DFT results

* gaseous WCp(CO)2, name: dicarbonyl(cyclopentadienyl)tungsten: ωB97M-V//ωB97X-D3(BJ) (remark: a ground state's spin is unsure) E(cation//cation) − E(cation//neutral) -0.31 eV, energy of the relaxed anion relative to the anion at the neutral geometry -0.14 eV
* the reaction CpH* → (Cp)* + H* on Al/Sc-terminated Al3Sc(111): rev-vdW-DF2 C-H bond length in the transition state (breaking bond) 1.44 Å, modulus of the imaginary harmonic frequency of the transition structure on a rigid slab 877 cm-1, Q_ads^TS (Bader, net) -1.41 e, zero-point energy correction to the forward activation energy -0.17 eV
* amorphous InGaZnO4, O atom (neighbours Zn at 1.98 Å (which has 5 O), Zn at 2.09 Å (4 O), In at 2.14 Å (4 O), In at 2.36 Å (3 O); 3.03 Å from the defect) at an O vacancy holding one H (charge -1; as H on metal; the missing O was bonded to 2 In, 1 Ga and 1 Zn; nearest metals Zn at 1.6 Å, Ga at 2.2 Å, In at 2.4 Å, Ga at 3.1 Å and In at 3.3 Å): LAK on r²SCAN geometries (remark: such values missed their lab check; a learned potential made the glass; metals trap two of the electrons, and in HSE06 such forms are almost never as stable as charge +1) ¹⁷O quadrupole coupling constant (C_Q) -4.14 MHz, electric-field-gradient (EFG) asymmetry η 0.56
* Ni (Fm-3m), adsorbed atomic O on the (111) surface, unreconstructed, with the A step (close-packed, with a square microfacet), on the vicinal (557) surface with terraces 12.0 Å wide, one O per 7.3 Å of step: RPBE on rescaled PBEsol geometries (remark: not checked against measurements) step binding energy (most stable step site vs. most stable terrace site, positive if the step is favored) 0.17 eV, change in step line energy upon O segregation from the terrace to the step edge -22 meV/Å, log10 enrichment factor of the preferred step site over the preferred terrace site from dilute-limit Boltzmann statistics at 25 °C 2.9, log10 enrichment factor of the preferred step site over the preferred terrace site from dilute-limit Boltzmann statistics at 200 °C 1.8, log10 enrichment factor of the preferred step site over the preferred terrace site from dilute-limit Boltzmann statistics at 400 °C 1.3
* bare NiAl (110) substrate, surface Al atom (bonded to 6 Ni and 4 Al, and to In of the adsorbate; 0.1 Å below the adsorbate-free surface's top heavy atom; one of 2 alike) beside reacted InMe3 (split into C2H6In (on Al and Ni) and CH3 (on Al and Ni)), surface coverage 1.08 nm⁻²: RPBE ΔSCF on r²SCAN+rVV10 geometries (remark: its lab check passed, but had no case like this; its calibration, in a metal, may not carry over; other products may be lower) binding energy of the Al 2p3/2 photoemission line (zero at the Fermi level, calibrated using one measured line) 72.46 eV
* CuAu-I Ga0.5Al0.5As, substitutional Mo impurity at the Ga site, alloy with ordered site occupancies: r²SCAN with HSE06 band edges (remark: such peaks were too low in GaN) luminescence band maximum for radiative capture of a hole by the defect with charge 0 0.99 eV
* Ni3Sn (P63/mmc): PBEsol + Boltzmann transport (remark: the same calculation in r2SCAN missed its lab check) electron-phonon resistivity at 373 K along [100] 20.7 μΩ·cm, electron-phonon resistivity at 373 K along [001] 8.13 μΩ·cm, direction-averaged phonon-limited resistivity at 373 K 13.7 μΩ·cm
* a-SiO2 (4.1 OH/nm²), reaction Ru(PhEt)(Et-chd) → Ru(PhEt)* + Et-chd (Ru(PhEt)(Et-chd) = (1-ethyl-1,4-cyclohexadiene)(ethylbenzene)ruthenium) at a full inhibitor layer of (dimethylamino)trimethylsilane (bound by SiMe3(NMe2) + H* → SiC3H9* + C2H7N; 2.8 per nm²), 1.45 nm² supercell, gas pressure 10 Pa: transition-state theory on ωB97M-V//r²SCAN+rVV10 (remark: not checked against measurements; a higher saddle may lie on the way; crowded by its periodic images; from a constrained structure, not a true saddle; one patch of a glass that a learned potential made; other bonds change too; the constraint may raise the top; the slab has a lower form; the top is only rough; with estimated vibrations) lg(r_net / s⁻¹) per site, competing pathways excluded, T = 150 °C -38.1, lg(r_net / s⁻¹) per site, competing pathways excluded, T = 250 °C -31.2, lg(r_net / s⁻¹) per site, competing pathways excluded, T = 350 °C -26.5
* two-atom system of uncharged Kr and W in free space, zero of energy at infinitely separated atoms, lowest electronic state obtained: scalar-relativistic PBE0 (remark: not checked against measurements; lacks spin-orbit coupling, which matters here) interaction potential at an internuclear distance of 1.1 Å 144.2 eV, interaction potential at an internuclear distance of 1.2 Å 94.91 eV, interaction potential at an internuclear distance of 1.3 Å 63.69 eV, interaction potential at an internuclear distance of 1.4 Å 42.82 eV, interaction potential at an internuclear distance of 1.5 Å 28.70 eV, interaction potential at an internuclear distance of 1.6 Å 19.27 eV
* germanium (Ge), substitutional O dopant, at the measured lattice, charge -2, Cs symmetry, local vibrational mode: the highest of 2, an asymmetric Ge-O-Ge stretch: DFT-r2SCAN proportion of the vibrational mode's kinetic energy localised on the oxygen of the defect 0.91, greater of the fractional contributions to the mode kinetic energy from the 2 Ge neighbours 1.82 Å away from the O of the defect 0.04, kinetic energy fraction of the mode localized on the smaller contributor of the 2 Ge neighbors at 1.82 Å from the defect O 0.04, angle between ⟨110⟩ and the displacement of the defect O atom 0 degrees
* monoclinic zirconia, Mn interstitial defect: DD-RSH-CAM (remark: a lower state may be missing; a charge may not be stable; this method missed its lab check) minimum stable charge state -3 e
* dissociative ionization of gaseous SiHI into SiI + H⁺ + 2 e⁻ by electron impact: PBE0-D3(BJ)//ωB97X-D3(BJ) (remark: not checked against measurements) thermochemical threshold at 0 K 16.53 eV